Compound & Space group & expt. & Method & Result \\
\hline
VTiKO5 & P21/c & - & r2SCAN+rVV10 & shear modulus μ 28.8 GPa; elastic modulus (E) 69.6 GPa \\
RbCsTeF6 & P3 & - & r2SCAN0 & net magnetic moment μ 0.00 μ_B/atom \\
CrAsTe & P213 & - & PBE & theoretical density 6.52 g cm⁻³; decomposition energy (negative if stable) 22 meV/atom; atomization energy per atom 3.31 eV/atom \\
CoLa4O8 & Cmmm & - & r2SCAN+U & theoretical density 6.88 g cm⁻³; decomposition energy (negative if stable) 65 meV/atom \\
Tl3OI & P63/mmc & - & PBEsol's bands and phonons, by Fröhlich's formula & Fröhlich polaron coupling constant (electron or hole, whichever is larger) 1.3 \\
Al4Hf2C5 & R-3m & - & PBE & calculated band gap 0.00 eV \\
BiLi5S4 & R-3m & - & HSE06 & calculated band gap 2.15 eV \\
AlCsTeS & Immm & - & HSE06 & calculated minimum direct band gap 3.29 eV \\
FeLiSiO4 & Pc & - & PBE & volume 12.6 A^3/atom \\
BaLa2PdO5 & P4/mbm & - & HSE06 & calculated band gap 4.30 eV \\
Al9Mn8Si7 & P4mm & - & PBEsol+DMFT at 600 K with a fixed double counting, paramagnetic & calculated paramagnetic-phase band gap from dynamical mean-field theory 0.0 eV; mass enhancement m*/m from DFT+DMFT 2.8; γ per formula unit (DMFT) 35.4 mJ/(mol K²); largest single-axis instantaneous local moment from dynamical mean-field theory 2.32 μB; largest PM-state long-lived site magnetic moment along one axis calculated with DMFT 1.4 μB \\
γ-UNa2F6 & - & density 5.06 g/cm³ (γ, orthorhombic, X-ray diffraction) & r2SCAN & theoretical density 5.31 g cm⁻³; decomposition energy (negative if stable) 9 meV/atom; atomization energy per atom 5.05 eV/atom \\
CdHf3 & R3m & - & r2SCAN & bulk modulus 100 GPa \\
ordered Cs0.4Rb0.4K0.2F & P42/m & - & an optimally tuned hybrid (PBE-based, with a spin-orbit correction) & min. direct gap minus E_g (optimally tuned hybrid DFT) 0.00 eV \\
Cu4Y4K2Se9 & C2/m & - & HSE06 & calculated minimum direct band gap 1.76 eV \\
Sr2NH (strontium nitride hydride) & R-3m & - & G0W0 from HSE06 & minimum direct G0W0 band gap (HSE06 starting point) 3.21 eV; minimum direct gap minus fundamental gap (G0W0 on HSE06) 0.00 eV \\
MnRbS2 & C2/m & - & PBE & net magnetic moment μ 0.00 μ_B/atom \\
Ni2Ag3F7 & Amm2 & - & r2SCAN+U & calculated minimum direct band gap 1.77 eV \\
Ru2LaP2 & I4/mmm & - & r2SCAN & volume 17.8 A^3/atom \\
ZnYbSi & P63/mmc & - & r2SCAN & calculated band gap 0.00 eV \\
GdAlWO6 & Pna21 & - & HSE06 & net magnetic moment μ 0.00 μ_B/atom \\
PaLaRa2O6 & R-3 & - & r2SCAN & theoretical density 8.23 g cm⁻³; atomization energy per atom 6.54 eV/atom \\
RbMnPO4 & Pna21 & - & r2SCAN+U & volume 16.1 A^3/atom \\
CeRb2Br5 & Pnma & - & r2SCAN+U & formation energy from the elements -2.18 eV/atom \\